bare W(110) vs. β-Si3N4(0001) (6.0 nm⁻² OH, 6.0 nm⁻² NH), initial uptake of tetrakis(dimethylamido)hafnium after the inhibitor butanal (100 Pa; a full layer wherever it stays), at 10 Pa precursor; transition-state theory on optB88-vdW//r2SCAN+rVV10 (no better than guessing on published processes) (remark: r2SCAN+rVV10 missed its lab check on sticking probabilities; first steps on ideal surfaces, not a film's selectivity; the slab has a lower form; this approach missed its lab check on selectivity; uptake on W(110) may be too high); log10(rate on W(110) / rate on hydroxylated Si3N4) at 150 °C: -16.1; log10(rate on W(110) / rate on hydroxylated Si3N4) at 250 °C: -15.1; log10(rate on W(110) / rate on hydroxylated Si3N4) at 350 °C: -14.3